{"formula": "Al6CoIr5", "sg": "Cmmm, no. 65", "xc": "LDA", "net spin moment [μB/atom]": 0.01}
{"formula": "vanadium(IV) fluoride", "sg": "P2_1/c, no. 14", "case": "sheet, 1 layer thick", "xc": "PBE+D3(BJ)", "net spin moment [μB/atom]": 0.20}
{"formula": "magnesium monoxide", "case": "(110) film, around 10 angstroms thick, outermost magnesium swapped out for nickel", "xc": "PBEsol", "net spin moment [μB/atom]": 0.29}
{"formula": "FeGe2", "sg": "I4/mcm", "xc": "r2SCAN", "remark": "not the ground state", "net spin moment [μB/atom]": 0.49}